| formula | functional | remark | thermochemical threshold Eth(0 K) [eV] |
|---|---|---|---|
| gas-phase dissociative electron attachment e⁻ + AlH3(SMe2) → AlH3⁻ + Me2S | CCSD(T)//ωB97X-D3(BJ) | not checked against measurements | 0.51 |